TiCr₂Ni₉ (#123) was studied in PBEsol, where its bulk modulus B equals 222 GPa. Within r2SCAN, β-cadmium diphosphide (#96) is found to have a bulk modulus B of 62 GPa. LiV3O6 (P1) was studied in r²SCAN+U+rVV10, where its bulk modulus B equals 165 GPa. Within r2SCAN, TiNb₅C₄ (#166) is found to have a bulk modulus B of 243 GPa.